formula, system, functional, remark, initial-state O 1s binding-energy shift (relative to its element's mean in the defect-free film) [eV], initial-state O 1s binding-energy shift (relative to the same atom without the defect) [eV]
amorphous InGaZnO4 of low density (5.53 g/cm³), "O atom (bonded to 3 Ga; 2.94 Å from the defect) at an O vacancy (charge 0; the missing O was bonded to 3 In and 1 Ga; nearest metals In at 1.5 Å, Ga at 1.8 Å, In at 2.6 Å, In at 2.7 Å and Ga at 3.2 Å)", r2SCAN, not checked against measurements; a learned potential made the glass; includes a lasting rearrangement of the glass; with the core hole its sign may differ, 0.09, -0.06